First-principles data

## NiAs-type CrSb, at 5 GPa
DFT (PBEsol) results
lowest optical phonon at the zone centre (negative if imaginary): 154.3 cm⁻¹

## AuCu3-type YSn3 in Pm-3m, cell parameters taken from YPb3
PET-MAD-S 1.6 (machine-learned potential) results
lowest optical phonon at the zone centre (negative if imaginary): 34.59 cm⁻¹

## ordered NaTa0.5Nb0.5O3 in Pmm2
DFT (PBE) results
lowest optical phonon at the zone centre (negative if imaginary): -82.14 cm⁻¹
mean electronic relative permittivity: 5.175
long-wavelength refractive index (mean over directions): 2.275

## In2Ga2N3As in Pm
PET-OMAD-S (machine-learned potential) results
lowest optical phonon at the zone centre (negative if imaginary): 71.92 cm⁻¹

## NaMgSb in P4/nmm, -3.6% (001) biaxial strain, out-of-plane dimension fixed
SevenNet-l3i5 (machine-learned potential) results
lowest optical phonon at the zone centre (negative if imaginary): 66.48 cm⁻¹

## LiNiAl2 in Fm-3m, at 4 GPa
DFT-LDA results
lowest optical phonon at the zone centre (negative if imaginary): 239.7 cm⁻¹

## Hf2TiWN4 in P2/m
MACE-MPA-0 (machine-learned potential) results
lowest optical phonon at the zone centre (negative if imaginary): -65.73 cm⁻¹

## ordered Al0.5Ga0.5Sb in P3m1
r2SCAN+D3(BJ)-ATM results
lowest optical phonon at the zone centre (negative if imaginary): 45.82 cm⁻¹

## zinc-blende HgSe, +2.4% (111) biaxial strain, out-of-plane dimension fixed
DFT (PBE) results
lowest optical phonon at the zone centre (negative if imaginary): 94.22 cm⁻¹

## GaTa in Cmmm, +3% uniaxial strain along [010]
MACE-MPA-0 (machine-learned potential) results
lowest optical phonon at the zone centre (negative if imaginary): 45.79 cm⁻¹

## Co2NiAl in P-6m2
MACE-MPA-0 (machine-learned potential) results
lowest optical phonon at the zone centre (negative if imaginary): 105.9 cm⁻¹

## LiCu4BiO4 in C2
DFT (PBEsol) results
lowest optical phonon at the zone centre (negative if imaginary): 55.91 cm⁻¹